First-principles data

| compound | symmetry | case | method | remark | result |
|---|---|---|---|---|---|
| PdSe₅ | P2/m, #10 | - | hybrid DFT (HSE06) | - | density of states within about 0.4 eV of the Fermi energy 0.224 states/eV per atom; highest zone-center phonon frequency of the computed cell 246.8 cm^-1 |
| Sr₂GaSi | C2, #5 | - | SG4 | - | density of states within about 0.4 eV of the Fermi energy 0.501 states/eV per atom |
| CuNiO₂ | Pmmm, #47 | - | optB88-vdW | - | density of states within about 0.4 eV of the Fermi energy 0.419 states/eV per atom; maximum site-projected spin moment 1.304 μB |
| CTiV | P-3m1, #164 | 4/4 superlattice | DFT (PBEsol) | - | density of states within about 0.4 eV of the Fermi energy 0.804 states/eV per atom |
| Sr3CaHg8 | Cm | - | DFT (r2SCAN) | - | density of states within about 0.4 eV of the Fermi energy 0.541 states/eV per atom; highest zone-center phonon frequency of the computed cell 157.4 cm^-1 |
| ZrTa₂Rh₉ | P-3m1, #164 | +2% strain along [11-20], no Poisson relaxation | DFT (r2SCAN) | - | density of states within about 0.4 eV of the Fermi energy 0.658 states/eV per atom; strain-induced change in total energy 8.426 meV/atom; uniaxial stress (tension positive) 8.890 GPa |
| Co₂Pt | P-3m1, #164 | - | hybrid DFT (HSE06) | doubtful: the run may have ended in a false, metastable or unconverged electronic or spin state | density of states within about 0.4 eV of the Fermi energy 0.563 states/eV per atom; spin polarisation of the electronic states near the Fermi level -51.74 %; maximum site-projected spin moment 2.089 μB |
| Pd₄SiGe | Imma, #74 | - | LDA (VWN) | - | density of states within about 0.4 eV of the Fermi energy 0.200 states/eV per atom |